Formula & Space group & Method & Calculated band gap [eV] \\
\hline
GeSi2N4 & Pm, monoclinic & GLLB-SC & 5.7 \\